MgZn3O4 in R3m, -3% uniaxial strain along [1-100]
functional: PBEsol
energy relative to the unstrained cell: 3.767 meV/atom
uniaxial stress, positive in tension: -3.089 GPa

W3MoSe8 in Pmm2, -2% biaxial strain in the (010) plane
functional: PBE+D3(BJ)
energy relative to the unstrained cell: 12.34 meV/atom
mean in-plane stress, positive in tension: -4.996 GPa

tungsten molybdenum nitride W$_{2}$MoN$_{3}$ in P3m1, +1% biaxial strain in the (0001) plane
functional: PBE
remark: doubtful
energy relative to the unstrained cell: 2.934 meV/atom

indium gallium oxide InGa$_{3}$O$_{6}$ in Cm, -1% uniaxial strain along [001]
functional: PBE
energy relative to the unstrained cell: 0.393 meV/atom
uniaxial stress, positive in tension: -1.082 GPa

barium zirconium titanium oxide Ba$_{2}$ZrTiO$_{6}$ in P4/mmm, +1% uniaxial strain along [001]
functional: PBEsol
energy relative to the unstrained cell: 1.039 meV/atom
uniaxial stress, positive in tension: 2.631 GPa

Mg$_{2}$O$_{6}$SiTi in R3, +1% uniaxial strain along [0001]
functional: rigid-ion Morse (force field)
energy relative to the unstrained cell: 0.807 meV/atom
uniaxial stress, positive in tension: 2.645 GPa

Hf4SSe7 in Cm, -1.2% biaxial strain in the (100) plane
functional: MACE-MPA-0+D3(BJ) (machine-learned potential)
energy relative to the unstrained cell: 2.866 meV/atom
mean in-plane stress, positive in tension: -1.663 GPa

cadmium zinc selenide CdZnSe$_{2}$ in R3m, -1% biaxial strain in the (0001) plane
functional: vdW-DF-cx
energy relative to the unstrained cell: 1.361 meV/atom
mean in-plane stress, positive in tension: -0.923 GPa

Cs-I, +3% biaxial strain in the (111) plane
functional: PBEsol
remark: doubtful
energy relative to the unstrained cell: 0.809 meV/atom

GaSb-I, +0.8% biaxial strain in the (110) plane
functional: LDA
energy relative to the unstrained cell: 1.139 meV/atom
mean in-plane stress, positive in tension: 0.849 GPa

Fe-Pt-Ni compound FePt$_{2}$Ni$_{4}$ in R$\bar{3}$m, -2.4% biaxial strain in the (0001) plane, other dimensions held
functional: EAM (force field)
energy relative to the unstrained cell: 20.23 meV/atom
mean in-plane stress, positive in tension: -12.00 GPa

barium zirconium tin oxide Ba$_{2}$ZrSnO$_{6}$ in Fm$\bar{3}$m, +1.2% shear strain between [001] and [110]
functional: r²SCAN
energy relative to the unstrained cell: 0.624 meV/atom
shear stress: 1.155 GPa